BaTe (space group P-3m1, No. 164) was studied in r²SCAN+rVV10, where its bulk modulus equals 32 GPa. As measured, BaTe (Fm-3m) has a bulk modulus of 29.4 GPa (high-pressure x-ray diffraction). Eu2NiN (space group Cmcm, No. 63) was studied in r2SCAN meta-GGA, where its volume equals 19 Å³/atom. BiBO3 (space group R-3c, No. 167) was studied in DD-r²SCANH with spin-orbit coupling, where its computed band gap equals 3.7 eV. Within r2SCAN meta-GGA, Na2Li9Ti19WB48 (space group P6/mmm, No. 191) is found to have a net moment of 0.0 μB/atom. Mg3TeSe2 (space group Cc) was studied in r²SCAN+rVV10, where its volume equals 28 Å³/atom. the ScTaO4 (11-1) surface (space group P2_1/c, No. 14) was studied in band alignment in G0W0 (on r²SCAN's bands), where its ionisation energy by G0W0 equals 8.72 eV and its electron affinity by G0W0 at the most stable face equals 4.15 eV. Within r²SCAN, for its lowest face, La2YThN4 (space group P2/m, No. 10) is found to have a surface energy of 0.87 J/m² and a work function of 1.45 eV. Bi2Cd3OF10 (space group C2, No. 5) was studied in r²SCAN+rVV10, where its shear modulus equals 33 GPa and its Young's modulus equals 89 GPa. Within r2SCAN meta-GGA, the perovskite SrBiO3 (010) surface is found to have a surface energy of 0.7 J/m2. Within r2SCAN meta-GGA, ScZr2Rh2 (space group I4/mmm, No. 139) is found to have a net moment of 0.0 μB/atom. ZrSn2 (space group Fddd) was studied in r2SCAN meta-GGA, where its volume equals 23 Å³/atom. Within r²SCAN+rVV10, Th8FeCo6NiSb8 (space group F-43m, No. 216) is found to have a bulk modulus of 116 GPa. Within r2SCAN meta-GGA, Ga4Ir5SiO20 (space group Cmmm, No. 65) is found to have a shear modulus of 99 GPa and a Young's modulus of 261 GPa. Within HSE06 hybrid DFT, LaMoS3 (space group R-3, No. 148) is found to have a computed band gap of 2.0 eV. Within r²SCAN+rVV10, PbSb (space group Cmcm, No. 63) is found to have an energy of formation of 0.1 eV/atom. Ti20SnGeS36 (space group P3m1, No. 156) was studied in r2SCAN meta-GGA, where its share of the equilibrium shape on its main form of face equals 73 %, its flatness of the equilibrium shape equals 6.13, its elongation of the equilibrium shape equals 1 and its formation energy of a 5 nm particle equals -1.437 eV per atom.